formula	symmetry	method	shear modulus [GPa]	Young's modulus [GPa]
Pd6Au3H	Pmmn, no. 59	DFT-r2SCAN	31	87